Simulation summary

The Cu–Si complex (Cu_i–Si_Hf) in m-HfO2 (charge -1, atom: Cu with 5 O at 2.04 to 2.42 Å, 1 Si at 2.16 Å and 3 Hf at 2.73 to 2.80 Å, part of the defect) was studied in r2SCAN, where its QTAIM atomic charge of Cu in the ground state equals 0.39 e. A W atom (bonded to 6 C, and to W of the surface) of intact adsorbed W(CO)6 on bare W(110) (coverage 0.88 per nm²) was studied in r2SCAN ΔSCF on r2SCAN+rVV10 geometries (remark: its lab check passed, but had no case like this; partly dissociated, with a bond stretched by over 18%; at best metastable, as a reacted form is lower; less sure for a transition metal in a compound), where its binding energy of the W 4f7/2 photoemission line (zero at the Fermi level, calibrated using one measured line) equals 31.45 eV, its W 4f7/2 relative binding energy (substrate line set to zero) equals 0.06 eV, its ΔBE_initial(W 4f7/2) vs. substrate peak equals -0.17 eV and its W 4f7/2 final-state shift vs. the substrate line equals 0.23 eV.